## gas-phase reaction BMe(NMe2)2 → BMe(NMe2) + NMe2
PBE0-D3(BJ) results
B-N bond length to the leaving ligand in the reactant: 1.430 Å
total bond order to the leaving ligand (Wiberg-Mayer analysis): 1.18
relaxed stretching force constant of the bond being broken: 534 N/m
atoms-in-molecules (AIM) charge on the leaving ligand in the reactant: -0.74 e
unrelaxed electronic dissociation energy: 476 kJ/mol

## gas-phase reaction BH2(NH2) → BH2 + NH2
PBE0-D3(BJ) results
B-N bond length to the leaving ligand in the reactant: 1.385 Å
total bond order to the leaving ligand (Wiberg-Mayer analysis): 1.49
relaxed stretching force constant of the bond being broken: 692 N/m
atoms-in-molecules (AIM) charge on the leaving ligand in the reactant: -0.71 e
unrelaxed electronic dissociation energy: 622 kJ/mol

## gas-phase reaction BCl3(NH2Me) → BCl3 + MeNH2
PBE0-D3(BJ) results
B-N bond length to the leaving ligand in the reactant: 1.612 Å
total bond order to the leaving ligand (Wiberg-Mayer analysis): 0.72
relaxed stretching force constant of the bond being broken: 222 N/m
atoms-in-molecules (AIM) charge on the leaving ligand in the reactant: 0.09 e
unrelaxed electronic dissociation energy: 249 kJ/mol

## gas-phase reaction BBr3(NMe3) → BBr3 + NMe3
PBE0-D3(BJ) results
B-N bond length to the leaving ligand in the reactant: 1.637 Å
total bond order to the leaving ligand (Wiberg-Mayer analysis): 0.73
relaxed stretching force constant of the bond being broken: 194 N/m
atoms-in-molecules (AIM) charge on the leaving ligand in the reactant: 0.07 e
unrelaxed electronic dissociation energy: 286 kJ/mol

## the gas-phase reaction BMe2(Me-amd) → BMe2 + Me-amd, Me-amd: N,N'-dimethylacetamidinato
PBE0-D3(BJ) results
B-N bond length to the leaving ligand in the reactant: 1.608 Å
total bond order to the leaving ligand (Wiberg-Mayer analysis): 1.47
atoms-in-molecules (AIM) charge on the leaving ligand in the reactant: -0.71 e
unrelaxed electronic dissociation energy: 621 kJ/mol

## gas-phase reaction BF3(NH3) → BF3 + NH3
PBE0-D3(BJ) results
B-N bond length to the leaving ligand in the reactant: 1.670 Å
total bond order to the leaving ligand (Wiberg-Mayer analysis): 0.59
relaxed stretching force constant of the bond being broken: 146 N/m
atoms-in-molecules (AIM) charge on the leaving ligand in the reactant: 0.12 e
unrelaxed electronic dissociation energy: 198 kJ/mol